- PdNb2S6 (space group C2/m, #12): LDA density of states within about 0.4 eV of the Fermi level 0.180 states/eV per atom
- Ba4Au3 (space group P-1): r2SCAN density of states within about 0.4 eV of the Fermi level 0.705 states/eV per atom
- Fe5Co2Ni (space group Pm, #6), neutral Fe vacancy (next to 6 Fe and 2 Ni), 32-site supercell: PBEsol density of states within about 0.4 eV of the Fermi level 1.004 states/eV per atom, spin polarisation near the Fermi level -43.51 %, net spin moment of the cell 65.33 μB, largest spin moment on one atom 2.753 μB
- A15 Cr3Ir, Nb substituting for Cr, 1 out of 24: r2SCAN density of states within about 0.4 eV of the Fermi level 1.301 states/eV per atom
- Ti2Co (space group Fd-3m), Mg substituting for Ti (6-fold site), 1 in 16: LDA density of states within about 0.4 eV of the Fermi level 1.298 states/eV per atom
- Sc2C (space group P-3m1, #164), Ge substituting for C, Ge doping level: 5.56%: optB86b-vdW density of states within about 0.4 eV of the Fermi level 0.866 states/eV per atom
- TiHg2Cd (space group P4/mmm, #123): SOGGA density of states within about 0.4 eV of the Fermi level 0.835 states/eV per atom, spin polarisation near the Fermi level -3.14 %, largest spin moment on one atom 0.501 μB
- Sc4IrCo2 (space group R-3m, #166), neutral Co vacancy, 28-site supercell: r2SCAN density of states within about 0.4 eV of the Fermi level 0.585 states/eV per atom